First-principles data

reaction Ru(EtCp)(dmpd)* + O* → Ru(EtCp)* + CH3C(CH2)CHC(CH3)CH2O* on Ru(10-11), dmpd: 2,4-dimethylpentadienyl; RPBE//rev-vdW-DF2 (remark: only an estimate, as no saddle converged); activation barrier from the separately adsorbed reactants: 0.41 eV
free-standing (110) slab of tetragonal (P42/nmc) Hf0.5Zr0.5O2 with 6 cation layers, Miller indices referred to a 3.6 × 3.6 × 5.2 Å cell, alternating Hf and Zr planes, 2 HCl adsorbed per 26 Å² cell on each surface; LDA on r2SCAN+rVV10 geometries (remark: not checked against measurements; the bare film is only metastable; it may have no barrier to the lower form; only metastable); energy change from the bare film (per HCl taken up, negative if favorable): -2.015 eV